compound & system & functional & remark & electron Schottky barrier height with polarization pointing away from the interface [eV] & electron injection barrier at the electrode to which the polarization points [eV] & E$_{F}$ − E$_{V}$ at the interface that the polarisation points away from [eV] & hole barrier height for polarization directed toward the interface [eV] \\
\hline
Mo/o-Hf$_{0.5}$Zr$_{0.5}$O$_{2}$/Mo stack in short circuit ((001)-oriented Pca2_1 film, (110)-oriented metal) & thickness 8 cation layers, ordered alloy, bcc-Mo strained to the film's in-plane lattice, single domain, abrupt interfaces, cubic fluorite as the polarization reference, top interface enriched by 1/6 O per outermost cation, polarization pointing down & r2SCAN+rVV10 & the same calculation in HSE06 missed its lab check & 1.46 & 1.53 & 3.15 & 3.07 \\
wurtzite-type AlN(0001) capacitor with Ti-terminated TiN(111) electrodes at zero bias & t$_{FE}$ = 8 cation layers, TiN (rock salt) strained to the FE, abrupt interfaces, single domain & HSE06 band edges on the r2SCAN+rVV10 line-up & this method missed its lab check; sensitive to spin & 2.21 & 2.58 & 3.47 & 3.10 \\
W/o-Hf$_{0.5}$Zr$_{0.5}$O$_{2}$/W stack in short circuit ((001)-oriented Pca2_1 film, (110)-oriented metal) & single-domain ordered alloy film of 8 cation planes, atomically sharp contacts to bcc tungsten strained to match it, P with respect to cubic fluorite, 1/2 additional oxygen per outermost cation at the upper contact, polarized toward that contact & r2SCAN+rVV10 & the same calculation in HSE06 missed its lab check & 1.53 & 1.41 & 3.08 & 3.21 \\
short-circuited metal-insulator-metal stack (metal: Pt(111), insulator: wurtzite Al$_{0.67}$Sc$_{0.33}$N(0001)) & 8 cation planes thick, ordered alloy with zigzag chains of the rarer cation, fcc Pt strained to fit the film, abrupt single-domain model, with Si in place of all the outermost cations at its top interface, polarized away from the top interface & r2SCAN+rVV10 & the same calculation in HSE06 missed its lab check & 1.74 & 2.12 & 1.44 & 1.07 \\
a shorted capacitor of polar (Pca21) ZrO2 (001) between IrAl(110) electrodes & 8 cation planes thick, CsCl-type IrAl strained to fit the film, abrupt single-domain model, polarization counted from cubic fluorite & HSE06 band edges on the r2SCAN+rVV10 line-up & this method missed its lab check; sensitive to the k-mesh & 2.36 & 2.47 & 3.20 & 3.09 \\
Ru/o-Hf$_{0.5}$Zr$_{0.5}$O$_{2}$/Ru stack in short circuit ((111)-oriented Pca2_1 film, (0001)-oriented metal) & 6 cation planes thick, ordered alloy, hcp Ru strained to fit the film, abrupt single-domain model, polarization counted from cubic fluorite, with Si in place of all the outermost cations at its top interface, polarized away from the top interface & LDA on r2SCAN+rVV10 geometries & the same calculation in HSE06 missed its lab check; the film became distorted at an interface & 1.35 & 1.64 & 2.53 & 2.24 \\
a shorted capacitor of wurtzite AlN (0001) between Pt(111) electrodes & 6 cation planes thick, fcc Pt strained to fit the film, abrupt single-domain model & LDA on r2SCAN+rVV10 geometries & the same calculation in HSE06 missed its lab check; the film is so thin that its interfaces distort its middle; an electrode reconstructed & 3.10 & 3.08 & 1.22 & 1.24 \\
shorted SrRuO$_{3}$(001)/BaTiO$_{3}$(001)/SrRuO$_{3}$(001) MFM stack (tetragonal P4mm ferroelectric, SrO electrode termination) & ferroelectric thickness 17 cation layers, TiO$_{2}$ terminal planes, -1% strain along both in-plane axes, cubic perovskite SrRuO$_{3}$ contacts strained to match the film, ideally abrupt interfaces, one domain & RPBE on r2SCAN+rVV10 geometries & the same calculation in HSE06 missed its lab check; sensitive to spin; a band edge is near the Fermi level in r2SCAN+rVV10, so carriers may spill into the film & 1.02 & 0.10 & 0.90 & 1.81 \\
a shorted capacitor of wurtzite GaN (0001) between NiAl(110) electrodes & 8 cation planes thick, CsCl-type NiAl strained to fit the film, abrupt single-domain model & LDA on r2SCAN+rVV10 geometries & the same calculation in HSE06 missed its lab check; a band edge is near the Fermi level in r2SCAN+rVV10, so carriers may spill into the film; in GaN, electron barriers came out too high and hole barriers too low & 0.16 & 0.92 & 1.80 & 1.04 \\
short-circuited metal-insulator-metal stack (metal: Al(111), insulator: wurtzite Al$_{0.67}$Sc$_{0.33}$N(0001)) & 8 cation planes thick, ordered alloy with zigzag chains of the rarer cation, fcc Al strained to fit the film, abrupt single-domain model, with 1/3 H added for each outermost cation at its top interface, polarized toward the top interface & PBEsol on r2SCAN+rVV10 geometries & the same calculation in HSE06 missed its lab check; an electrode reconstructed & 0.61 & 0.65 & 2.18 & 2.14 \\
CoAl(001)/BaTiO$_{3}$(001)/CoAl(001) capacitor (P4mm film, Co-terminated electrodes) under short-circuit boundary conditions & 16 cation planes thick, ending in TiO2 below and BaO above, CsCl-type CoAl strained to fit the film, abrupt single-domain model, polarized away from the top interface & r2SCAN+rVV10 & the same calculation in HSE06 missed its lab check; sensitive to spin; carriers spilled into the film in r2SCAN+rVV10, so barriers and fields reflect a pinned band edge, not the interface & 0.52 & -0.06 & 1.69 & 2.28 \\
a shorted capacitor of wurtzite AlN (0001) between Zr-ended ZrB2(0001) electrodes & 8 cation planes thick, AlB2-type ZrB2 strained to fit the film, abrupt single-domain model & self-consistent HSE06 on r2SCAN+rVV10 geometries & the same calculation in HSE06 missed its lab check; a hybrid is unreliable in the metal & 0.80 & 3.07 & 4.92 & 2.66 \\